Computed values

formula	space group	functional	result
tetragonal Y₃IrS₂	I4/mmm	r2SCAN meta-GGA	Y 4d projected DOS at the Fermi level (states/eV per Y atom) 0.87; Ir 5d projected DOS at the Fermi level (states/eV per Ir atom) 0.25; S 3p projected DOS at the Fermi level (states/eV per S atom) 0.069
orthorhombic BaGe₆	Cmcm	r2SCAN meta-GGA	mean Bader basin volume V_Bader of Ba 26.6 Å^3; mean Bader basin volume V_Bader of Ge 22.5 Å^3
CaSc2Ga4	Immm	r2SCAN meta-GGA	mean Bader basin volume V_Bader of Ca 14.0 Å^3; mean Bader basin volume V_Bader of Sc 13.2 Å^3; mean Bader basin volume V_Bader of Ga 26.3 Å^3
rhombohedral KLaIn₂Br₆	R3	r²SCAN+rVV10	ΔE_hull 81 meV per atom; energy of cohesion 3.48 eV/atom; density 3.92 g cm⁻³
tetragonal Zr₂Cu	I4/mcm	r2SCAN meta-GGA	worst-axis resistivity scaling figure of merit ρ0 × λ 11.0 ×10⁻¹⁶ Ω m²
tetragonal CaNiZnGe₂	I4̄m2	r2SCAN meta-GGA	imaginary part of the interband dielectric function at 3 eV 14; imaginary part of the interband dielectric function at 5 eV 8.8
SnP2O6	P21/c	r²SCAN+rVV10 shifted to the HSE06 gap	refractive index in the long-wavelength limit 1.73; ε_inf 2.98; refractive index at 589 nm 1.75; birefringence in the long-wavelength limit 0.012; Δn(589 nm) 0.013; reciprocal dispersive power 38
2H-BaMnO3	P63/mmc	r²SCAN+U shifted to the HSE06 gap	direct absorption onset at α = 1 μm⁻¹ 4.23 eV; calculated E_onset − Eg 0.34 eV; direct absorption onset at α = 10 μm⁻¹ 4.50 eV; direct absorption coefficient at 589 nm 0.00 per μm; ideal solar cell efficiency for a 0.5 μm thick absorber with direct absorption only 0.0 %
monoclinic C₁₇H₁₈Br₂N₂O	C2/c	HSE06 hybrid DFT	calculated minimum direct band gap 2.94 eV; calculated Eg (with SOC) 2.90 eV
rhombohedral MgGa₂As₂	R3̄m	r2SCAN meta-GGA	shortest Ga–Ga distance 2.45 Å; shortest Ga–As bond length 2.50 Å; shortest Mg–As bond length 2.83 Å
orthorhombic Sc₃Ni₃Al	Cmcm	r2SCAN meta-GGA	unscreened Drude plasma frequency ħω_p 3.31 eV; minimum Drude plasma frequency over polarization directions 2.14 eV; first (lowest) plasmon energy 14.03 eV; plasmonic figure of merit −ε′/ε″ at 633 nm 0.08; absorptance averaged over the solar spectrum in the opaque limit 40 %; daylight transmission at 10 nm thickness 27 %
Cu3Al2Se6	I-42d	r2SCAN meta-GGA	density of states at the Fermi energy 0.70 per eV per atom
orthorhombic InS (indium(II) sulfide)	Immm	r²SCAN+rVV10	effective hole mass parallel to b 0.19 m_e; hole effective mass along the a axis 1.9 m_e; m*h,∥c 3.4 m_e
Lu5Au2Te2	Cmce	r²SCAN+rVV10	Re(ε) at 633 nm 1.6; imaginary part of the relative permittivity at 633 nm 15
orthorhombic Ba₂PtSn₃	Fmmm	r2SCAN meta-GGA	density of states at the Fermi energy 0.49 per eV per atom
Yb2Ga	Pnma	r2SCAN meta-GGA	elastic tensor component C11 38.5 GPa; elastic tensor component C12 31.2 GPa; elastic tensor component C13 22.6 GPa; elastic tensor component C22 78.1 GPa; elastic tensor component C23 28.6 GPa; elastic tensor component C33 80.4 GPa
C14H15FN2O2S	P-1	r²SCAN+rVV10	DOS effective mass md* of the conduction band 6.7 m_e; conduction band effective density of states Nc at 300 K 4.4e+20 per cm³; ΔE to next CB 0.01 eV; effective mass (holes) 28 m_e; hole density-of-states effective mass 13 m_e; valence band effective density of states Nv at 300 K 1.1e+21 per cm³
hexagonal CoZn₃	P6₃/mmc	r2SCAN meta-GGA	number of electrons in occupied 3d states per Co atom 8.1; centroid of the occupied Co 3d PDOS (EF = 0) -2.11 eV; number of electrons in occupied 3d states per Zn atom 10; centroid of the occupied Zn 3d PDOS (EF = 0) -7.81 eV
rhombohedral Bi₂Ti₃(PO₄)₆	R3	HSE06 hybrid DFT	calculated band gap 4.11 eV
Sr2Ni4InAs3	P-4m2	r2SCAN meta-GGA	E_f -0.60 eV/atom
tetragonal Zr₃NbZn₂	P4/mmm	r2SCAN meta-GGA	Zr 4d projected DOS at the Fermi level (states/eV per Zr atom) 0.97; Nb 4d projected DOS at the Fermi level (states/eV per Nb atom) 1.34; Zn 3d projected DOS at the Fermi level (states/eV per Zn atom) 0.015
Ac2PtN2	I4/mmm	HSE06 hybrid DFT	calculated minimum direct band gap 0.39 eV; calculated Eg (with SOC) 0.35 eV; calculated minimum vertical band gap in the presence of SOC 0.35 eV
triclinic C₂₄H₃₀N₂O₆	P1	HSE06 hybrid DFT	calculated band gap 4.05 eV
BaYPdSe3	Pnma	r²SCAN+rVV10	density of states at the Fermi energy 0.20 per eV per atom